Simulation summary

alpha-Ge, substitutional silicon, 1 in 54; DFT-PBE; lattice parameter a 5.762 Å; ⟨dNN⟩ (dopant site, 4-fold coordination) 2.454 Å; lattice volume change on a per-atom basis -0.328 %